Calculated properties

Q: What does r2SCAN+rVV10 give for Al4PdRhFe2 (R-3m, no. 166)?
A: The E_form is -0.58 eV atom⁻¹.

Q: What does DFT (r2SCAN) give for GaAuCd2S4 (I-42m, no. 121)?
A: The mean atomic volume is 23.2 Å³/atom.

Q: What does HSE06+D3 give for Cd4GeTe2Se4 (Cc, no. 9)?
A: The E_form is -0.53 eV atom⁻¹.

Q: What does DFT (r2SCAN) give for AuCoMn4 (P42/mmc, no. 131)?
A: The G is 60 GPa and the Young's modulus is 153 GPa.

Q: What does DFT (r2SCAN) give for the (0001) face of Co4Nd2CaSr (P3m1, no. 156) (same facet, different termination)?
A: The specific surface energy is 0.48 J/m2.

Q: What does DFT-LDA give for Bi12Rh3Fe (R-3, no. 148)?
A: The mean atomic volume is 26.8 Å³/atom.

Task: estimate the DFT (r2SCAN) result for Fe2ZrSi2 (I4/mmm, no. 139).
Answer: E_form -0.56 eV atom⁻¹

Task: estimate the DFT (r2SCAN) result for HfRu5Cu2 (Pma2) (remark: the magnetic order is undecided).
Answer: net spin moment 0.01 Bohr magnetons per atom

Q: What does DFT (r2SCAN) give for GaMn3Nb2 (P63/mmc, no. 194)?
A: The G is 100 GPa and the Young's modulus is 233 GPa.

Q: What does DFT (r2SCAN) give for WInO3 (Pmc21, no. 26)?
A: The theoretical density is 7.14 g/cc, the signed distance to the hull of all other phases (positive above) is 47 meV/atom, the cohesive energy per atom is 5.62 eV atom⁻¹ and the total DOS at the Fermi energy is 0.22 per eV per atom.

Q: What does r2SCAN+U+rVV10 give for MnFeO3H (Pmmn, no. 59)?
A: The net spin moment is 0.00 Bohr magnetons per atom.

Q: What does DFT (r2SCAN) give for the (3 1 0) face of OsMn2Tc (P4/mmm, no. 123)?
A: The specific surface energy is 2.84 J/m2.